4H-carborundum, interstitial Pt atom, 4H polytype, charge +1, spin 1/2, about C1 symmetry, nucleus: C with 4 Si at 1.80 to 1.90 Å, 2.84 Å from the atom with the most spin / hybrid DFT (HSE06) / isotropic ¹³C hyperfine coupling a 22.0 MHz / axial ¹³C hyperfine coupling b (A∥ = a + 2b) 5.04 MHz / net spin on the atom (in its Voronoi cell) 0.045 electrons / net s spin on the atom (in its PAW sphere) 0.004 electrons / net p spin on the atom (in its PAW sphere) 0.026 electrons
diamond (carbon), Ti on a lattice site, charge +1, spin 1/2, about C1 symmetry, nucleus: C with 4 C at 1.52 to 1.55 Å, 3.86 Å from the atom with the most spin, the lower in isotropic coupling's size of 2 such / hybrid DFT (HSE06) / isotropic ¹³C hyperfine coupling a 15.0 MHz / axial ¹³C hyperfine coupling b (A∥ = a + 2b) 4.16 MHz / net spin on the atom (in its Voronoi cell) 0.029 electrons / net s spin on the atom (in its PAW sphere) 0.003 electrons / net p spin on the atom (in its PAW sphere) 0.020 electrons